Calculated properties

According to GGA-PBEsol, tetragonal In₂AuLa₃ (#123) has a mean density of states in a window of roughly ±0.2 eV centred on EF of 0.962 states/eV per atom, a Hill shear modulus of 17.82 GPa, a VRH-averaged elastic modulus E of 48.49 GPa, an elastic constant C11 of 67.41 GPa, an elastic constant C12 of 46.84 GPa and an elastic constant C13 of 56.40 GPa.
At the OFR2 level, rhombohedral In₃Se (#166) shows a mean density of states in a window of roughly ±0.2 eV centred on EF of 0.371 states/eV per atom and a Fermi velocity averaged over the Fermi surface of 8.786 10⁵ m/s.